Computed values

rev-vdW-DF2 with HSE06 band edges predicts that Sn on Y's site in YAl3N4 (Cm) (an ordered alloy, with the pure elements as reservoirs) (remark: not checked against measurements) has a formation energy with Fermi level in mid gap of 2.11 eV and a most stable charge with Fermi level in mid gap of 1 e. r²SCAN+rVV10 gives the reaction Ga(CH3)* + 2 F* → GaF2(CH3)(g) at the added Ga atom (originally bonded to 6 F) on GaF3(01-12) with one added GaF3 unit (2.01 nm² cell) (remark: not checked against measurements) a desorption energy of the etch product of 3.00 eV. LDA predicts that perovskite-phase SrHfO3 (equilibrium Pnma lattice, pseudocubic a, b, c from shortest to longest, single domain under constant strain at 0 K) has a static permittivity along a of 29.2, a static permittivity along b of 27.1 and a static permittivity along c of 27.1. optB88-vdW//rev-vdW-DF2 gives the reaction SiO* → O* + Si* on Ru(0001) (remark: the same calculation in rev-vdW-DF2 missed its lab check) an activation barrier from the adsorbed reactant of 0.59 eV and an energy of the transition state relative to the gas-phase reactant of -2.09 eV. binary-encounter-Bethe (BEB) theory on Hartree-Fock orbitals with an ωB97M-V threshold predicts that gaseous Fe(C2H4)(CO)3 (name: tricarbonyl(ethylene)iron) (remark: not checked against measurements; Hartree-Fock's electronic state may differ from DFT's; a ground state's spin is unsure) has a peak total electron-impact ionization cross section of 15.3 Å² and an electron energy at the peak of the ionization cross section of 93 eV. r²SCAN+rVV10 gives the reaction O-H* + Ta(NMe2)5 → O-Ta(NMe2)4* + HNMe2 (Ta(NMe2)5 = pentakis(dimethylamido)tantalum) at a full inhibitor layer of (dimethylamino)trimethylsilane (bound by SiMe3(NMe2) + H* → SiC3H9* + C2H7N; 0.7 per nm²) on methylated a-SiO2 slab modeling SiOCH, bearing 2.8 Si-CH3 groups and 1.4 OH groups per nm² (1.45 nm² surface unit cell) (remark: not checked against measurements; one patch of a glass that a learned potential made; the slab may have a lower form) a transition-state energy (relative to the separated reactants) of 0.16 eV, an activation barrier (from the adsorbed state) of 0.95 eV, a shift of the transition-state energy by the inhibitor (inhibited less uninhibited surface, each at its best site) of 1.04 eV, a reaction energy (from the separated reactants to the adsorbed products) of -1.07 eV and a reaction energy (from the separated reactants to the separated products) of -0.57 eV. LAK on r²SCAN geometries gives an In atom (bonded to 4 O; 3.23 Å from the defect) at interstitial H (charge -1; as H on metal; nearest metals Zn at 1.8 Å, Zn at 2.0 Å, Ga at 2.0 Å, Ga at 2.8 Å and Zn at 3.1 Å) in a-InGaZnO4 (cooling rate 3 K/ps) (remark: such values missed their lab check, which had only other elements; a learned potential made the glass; usually not the lowest form at this charge) a quadrupole coupling C_Q of ¹¹⁵In of -408 MHz. r²SCAN-D4//ωB97X-D3(BJ) gives the gas-phase dissociative ionization e⁻ + SiCl3(acac) → SiCl2(acac)⁺ + Cl + 2 e⁻ (acac: acetylacetonato) (remark: not checked against measurements) a thermochemical threshold energy at 0 K of 8.93 eV. HSE06 gives complex of one oxygen vacancy and 2 hydrogen atoms near the a-Al2O3/a-InGaZnO4 interface (d_int = 1.6 Å (in a-InGaZnO4, from interface #2)) (remark: one site in one model; includes a wider rearrangement of the stack; the passivant doesn't stay bonded at the defect; not checked against measurements) a binding energy (positive if bound) relative to 2 free H atoms (charge +1 before and after) of 3.65 eV. r²SCAN+rVV10 gives polar orthorhombic (Pca21) Hf0.5Zr0.5O2 with Cr on 6.25% of the cation sites and compensating vacancies on 1.56% of the O sites (stress-free, one quasi-random Hf15Zr15Cr2O63 cell, uniform polarization reversal with oxygen crossing the cation planes, through Pbcm) a mean travel of the anions relative to the cations of 0.761 Å and an effective charge of an anion over its travel of -2.04 e. RPBE predicts that a single Ir adatom at an A step (with a square microfacet), with Ta in every second site of its edge, of Ir(111) (remark: the added element's arrangement is assumed) has an energy at the step's foot relative to the terrace of -1.643 eV. ωB97M-V//ωB97X-D3(BJ) gives gaseous Mo(C6H6)(CO)2⁺ (cation of: (benzene)dicarbonylmolybdenum) a ground-state spin multiplicity of 2. PBEsol on r²SCAN geometries gives an interstitial nitrogen atom at an extrinsic-type stacking fault lying in the (111) plane of cubic copper (Fm-3m) (remark: not checked against measurements) a segregation energy (on the lowest site in the fault, negative if bound) of -0.149 eV. transition-state theory on HSE06-D3(BJ)//r²SCAN+rVV10 predicts that the reaction O-Hf(C5H5)(NMe2)2* + O3 → O-Hf(C5H5)(NMe2)(NMeCH2-OOOH)* (oxidant's insertion; following O-H* + HfCp(NMe2)3 → O-Hf(C5H5)(NMe2)2* + HNMe2; the grafted Hf is bonded to two O of the surface) on hydroxylated monoclinic HfO2(-111), with 2.3 terminal OH and 2.3 bridging OH per nm² (1.31 nm² cell) (remark: not checked against measurements; a barrierless path may exist; a higher saddle may lie on the way; an electron probably moves on adsorption; one determinant describes ozone poorly; the surface has already gained unpaired spins) has a log10 of the rate constant of crossing the barrier in s⁻¹ (from the adsorbed state, 100 °C) of -1.9, a log10 of the rate constant of crossing the barrier in s⁻¹ (from the adsorbed state, 200 °C) of 1.3, a log10 of the rate constant of crossing the barrier in s⁻¹ (from the adsorbed state, 300 °C) of 3.4 and a log10 of the rate constant of crossing the barrier in s⁻¹ (from the adsorbed state, 400 °C) of 4.9. harmonic transition-state theory on optB88-vdW//rev-vdW-DF2 gives MoH2* + H* -> MoH* + H2* on Mo (321) (remark: the same calculation in rev-vdW-DF2 missed its lab check on barriers; only an estimate, as no saddle converged) a log10 of the forward rate constant in s⁻¹ (200 °C, per site at unit coverages) of 1.9, a log10 of the forward rate constant in s⁻¹ (300 °C, per site at unit coverages) of 4.1, a log10 of the forward rate constant in s⁻¹ (400 °C, per site at unit coverages) of 5.6 and a log10 of the backward rate constant in s⁻¹ (300 °C, per site at unit coverages) of 12.1. r²SCAN-D4//ωB97X-D3(BJ) predicts that gaseous SbI2 (name: antimony diiodide) (remark: not checked against measurements; a ground state's spin is unsure; probably a little low, as the bonds to iodine come out too short) has an anion vertical detachment energy of 3.28 eV. HSE06-D3(BJ)//r²SCAN+rVV10 predicts that a neutral C atom on Ge's site in Cl-covered Ge(110) (1.36 nm² cell) (remark: r2SCAN+rVV10 missed its lab check; includes the strain of a crowded layer) has a segregation energy from the sixth atomic layer to the top atomic layer (negative if favourable) of -0.75 eV, a segregation energy from the sixth atomic layer to the second atomic layer (negative if favourable) of -0.74 eV, a segregation energy from the sixth atomic layer to the third atomic layer (negative if favourable) of -0.25 eV and a segregation energy from the sixth atomic layer to the fourth atomic layer (negative if favourable) of -0.10 eV. CCSD(T)//ωB97X-D3(BJ) gives the gas-phase dissociation SbH2(OEt) → SbH2 + OEt (remark: not checked against measurements; a structure keeps a stray imaginary mode) a bond dissociation energy at 0 K of 2.80 eV. scalar-relativistic r²SCAN predicts that an isolated pair of neutral V and Lu atoms (lowest electronic state found, spin-unrestricted) has an expectation value of S² (0.7 Å apart) of 0.00, an expectation value of S² (0.8 Å apart) of 2.01, an expectation value of S² (0.9 Å apart) of 2.01, an expectation value of S² (1 Å apart) of 2.01, an expectation value of S² (1.1 Å apart) of 2.00 and an expectation value of S² (1.2 Å apart) of 2.01. r²SCAN ΔSCF gives F(O) in alpha-quartz germania (charge +1, atom: O with 2 Ge at 1.72 to 1.78 Å, 2.8 Å from the defect) (remark: such values missed their lab check) a core-level O 1s binding-energy shift (relative to the perfect crystal) of 1.13 eV, an initial-state part of the O 1s shift (relative to the perfect crystal) of 1.15 eV and a final-state (screening) part of the O 1s shift (relative to the perfect crystal) of -0.02 eV. RPBE predicts that the Σ3 (55-1)/(117)[1-10] asymmetric tilt grain boundary in CsCl-type IrAl (remark: not checked against measurements; a lower structure may exist) has a work of separation of 3.12 J/m². PBE0-D3(BJ) on r²SCAN+rVV10 geometries predicts that the reaction Si-N + H2 → Si-H + H-N of one molecule with one Si-N bond in a-Si3N4 (scission of a representative 1.75 Å bond, with 4 N around the attacked silicon and 3 Si around the leaving nitrogen, whose other bonds lie 113° and 123° from it) (remark: barely checked against measurements; a learned potential made the glass; probably about 0.2 eV too low, to judge by coupled cluster on molecules; the attacked bond doesn't fully break) has a transition-state energy (relative to the free gas and the empty glass) of 2.25 eV and an activation barrier (from the molecule's lowest state beside the bond) of 1.46 eV. PBE0-D3(BJ)//ωB97X-D3(BJ) gives the gas-phase dissociative ionization e⁻ + ZnEt(OiPr) → ZnEt⁺ + OiPr + 2 e⁻ (remark: not checked against measurements) a thermochemical threshold energy at 0 K of 10.55 eV. r²SCAN+rVV10 on r²SCAN geometries predicts that an added magnesium atom in sp²-hybridized amorphous BN (lowest-energy site per supercell, averaged over supercells) (remark: not checked against measurements; the glass is a bond-switching model; a charge between them is left out, as it didn't stay on the guest) has a transition level above valence band (+2/0) of 0.49 eV.